First-principles data

Compound & Space group & Case & Functional & Volume per atom [Å³/atom] \\
\hline
tetragonal Pr2CrIr5C2 & P4/mbm, #127 & - & GGA-PBE & 15.3 \\
HfZr3O8 & P1 & -1.5% uniaxial strain along [001] & MACE-MPA-0+D3(BJ) (machine-learned potential) & 11.8 \\
Sn4SSe2Te & Pmm2 & - & PET-MAD-S 1.6 (machine-learned potential) & 29.0 \\
rhombohedral LaYAl2O6 & R32, #155 & -1.2% equibiaxial strain in (0001) & PET-OMAD-S (machine-learned potential) & 10.4 \\
LuAg & Pm-3m & - & vdW-DF-cx & 21.5 \\
NbSiC2 & P3m1 & - & GGA-PBE & 12.4 \\
rhombohedral CuTiS2 & R-3m, #166 & - & GGA-PBEsol & 17.3 \\
hexagonal ordered In0.5Al0.5Sn2O & P-6m2, #187 & - & r²SCAN & 22.7 \\